AlAgS2 (11-20) (space group P3m1, no. 156) was studied in r2SCAN+rVV10, where its VBM depth below vacuum equals 6.03 eV.
PbAgOBr (space group P4/nmm, no. 129) was studied in HSE06+D3, where its formation energy equals -0.65 eV/atom.
Within our DFT code (r2SCAN, Freysoldt), threefold-coordinated oxygen vacancy adjacent to Sc in polar HfO2 at Δμ(O) = −3 eV (remark: Fermi level 2 eV below the conduction edge) is found to have a formation energy E_f of 2.49 eV.
Li2Ca3S4 (space group R-3m) was studied in HSE06, where its theoretical direct band gap equals 4.57 eV.
Within r2SCAN, AlFe2Si3 (space group P4/nmm, no. 129) is found to have an atomic volume of 12.8 Å^3/atom.
Within r2SCAN, VCrSi4 (space group P6422) is found to have a max. atomic moment of 0.80 μ_B, a μ0M of 0.16 T, an absolute value of the spin polarization at EF of 93 % and an energetic preference for ferromagnetism over the lowest-lying alternative ordering of 22 meV per magnetic atom.
ZnPdCl4 (space group C2/c) was studied in HSE06, where its theoretical bandgap energy equals 3.12 eV.
Ni2TlS2 (space group I4/mmm, no. 139) was studied in r2SCAN, where its formation energy equals -0.39 eV/atom.
Within r2SCAN, ScAlO3 (space group R-3) is found to have a theoretical direct band gap of 5.12 eV.
Within r2SCAN, InAu3Sc4Ba (001) (space group P4/nmm, no. 129) is found to have a specific surface energy of 0.25 J m-2.
The (10-12) surface of TiS (space group P63/mmc) was studied in PBE, where its specific surface energy equals 1.11 J m-2.
Within r2SCAN (on a learned potential's structures, which DFT didn't relax again where its forces were small, with any size correction from that potential's own relaxations), BaSi4O9 (space group P-6c2) (ion: Cu, by: interstitial, directions: 1) is found to have a Cu interstitial migration barrier of 1.34 eV.
ThCuNS (space group P4/nmm, no. 129) was studied in r2SCAN+rVV10, where its net magnetic moment μ equals 0.00 μB per atom.
MgAlH5 (space group C2221) was studied in r2SCAN, where its ρ_calc equals 1.50 g/cm3, its decomposition energy (negative if stable) equals 9 meV per atom and its cohesive energy (E_coh) equals 2.57 eV/atom.
c-BP was studied in r2SCAN+rVV10, where its B0 equals 171 GPa. In experiments on BP (F-43m), the bulk modulus is 169 GPa.
Within vdW-DF-cx, SnAl2Se4 (space group C2, no. 5) is found to have a theoretical bandgap energy of 0.77 eV.
Pt5Si (space group I4/mcm, no. 140) was studied in r2SCAN, where its atomic volume equals 14.9 Å^3/atom.
hexagonal Eu2O3 was studied in r2SCAN, where its ρ_calc equals 8.15 g/cm3, its decomposition energy (negative if stable) equals 26 meV per atom and its cohesive energy (E_coh) equals 5.69 eV/atom. As measured, Eu2O3 (Ia-3) has a density of 7.42 g/cm³ (approximate). As measured, Eu2O3 (monoclinic, C2/m) has a cohesive energy of 5.69 eV per atom (atomization enthalpy at 298 K, thermochemical cycle).
Within PBE, LaN2 (space group I4/mcm, no. 140) is found to have a net magnetic moment μ of 0.00 μB per atom.
CuLiO2 (space group C2/m, no. 12) was studied in r2SCAN+rVV10, where its atomic volume equals 9.1 Å^3/atom.
Within r2SCAN, fluorite CdF2 (space group Fm-3m) is found to have a ρ_calc of 6.39 g/cm3, a decomposition energy (negative if stable) of -860 meV per atom and a cohesive energy (E_coh) of 3.44 eV/atom. In the lab, CdF2 (Fm-3m) shows a density of 6.33 g/cm³ (298 K) and a cohesive energy of 3.32 eV per atom (heats of formation).
Within r2SCAN, SrCN2 (space group I4/mcm, no. 140) is found to have a formation energy of -0.95 eV/atom. Measurements on SrCN2 (phase not stated) find a formation enthalpy of -72.5 kcal/mol, or -0.786 eV/atom (298 K).
Pd15Ca3Sb2 (space group P4/mmm, no. 123) was studied in r2SCAN, where its net magnetic moment μ equals 0.00 μB per atom.
magnesium-doped c-GaN with a doping level of 10^15.6 cm⁻³, grown in 10^−1 bar of hydrogen at 1000 °C (anion share 1) and post-annealed at 800 °C was studied in VASP (PBEsol with hybrid band edges) (remark: hydrogen from H2 or its compound with the anion, whichever gives it the lower chemical potential), where its acceptor level EA equals 0.127 eV.
Hydrogen at an interstitial site (H_i) in SnNa2Se2 (space group Pnma, no. 62) was studied in the study of a defect (r2SCAN+rVV10, against HSE06's band edges, with one trapped carrier's self-interaction removed), where its mid-gap defect formation energy in the most favourable chemical-potential limit equals 1.23 eV.
rutile-type NiF2 was studied in r2SCAN, where its max. atomic moment equals 1.71 μ_B, its μ0M equals 0.00 T and its energetic preference for ferromagnetism over the lowest-lying alternative ordering equals -31 meV per magnetic atom. Measurements on it find an ordered moment of 2 μB (tetragonal, for Ni, 23 K).
LuRbS2 (space group R-3m, no. 166) was studied in HSE06, where its theoretical direct band gap equals 4.14 eV.
Al3GaP2Se2 (11-20) (space group R3m, no. 160) was studied in HSE06, with the vacuum from r2SCAN+rVV10, where its ionization energy I from DFT-HSE06 equals 5.38 eV and its E_vac − EC (HSE06) equals 3.57 eV.
LaIrIn (space group P-62m) was studied in r2SCAN, where its formation energy equals -0.77 eV/atom.
RuCa2H6 (space group Fm-3m, no. 225) was studied in r2SCAN, where its Eb (hydrogenic donor) equals 114.49 meV, its hydrogenic donor radius equals 6.1 Å and its static permittivity εs in the screened Coulomb potential of a point charge equals 10.9.
MoV (space group P4/nmm, no. 129) was studied in PBE, where its net magnetic moment μ equals 0.00 μB per atom.
ordered Cs0.5Na0.5S (space group P63/mmc, no. 194) was studied in r2SCAN+rVV10, where its formation energy equals -1.05 eV/atom.